{"compound": "RuTi", "space_group": "Pm-3m", "system": "dissolved Hf, rich limits set by the pure elements or spontaneous vacancies, ignoring other compounds", "method": "DFT-r2SCAN", "remark": "this method missed its lab check", "equilibrium activation energy of diffusion by Ti vacancies, from its most stable site (Ru-rich) [eV]": 4.84, "equilibrium activation energy of diffusion by Ti vacancies, from its most stable site (Ti-rich) [eV]": 6.53}
{"compound": "TiB2", "space_group": "P6/mmm, no. 191", "system": "dissolved Zr, element-rich limits at μi = μi(pure element) or where a vacancy formation energy reaches zero, other compounds neglected", "method": "DFT-r2SCAN", "remark": "this method missed its lab check; may not be converged with the cell's size; this route is in doubt", "equilibrium activation energy of diffusion by Ti vacancies, from its most stable site (Ti-rich) [eV]": 11.53, "equilibrium activation energy of diffusion by Ti vacancies, from its most stable site (B-rich) [eV]": 8.17}
{"compound": "TiN", "space_group": "Fm-3m, no. 225", "system": "dissolved La, element-rich limits at μi = μi(pure element) or where a vacancy formation energy reaches zero, other compounds neglected", "method": "optB86b-vdW on r2SCAN geometries", "remark": "the same calculation in r2SCAN missed its lab check", "equilibrium activation energy of diffusion by Ti vacancies, from its most stable site (Ti-rich) [eV]": 5.77, "equilibrium activation energy of diffusion by Ti vacancies, from its most stable site (N-rich) [eV]": 3.26}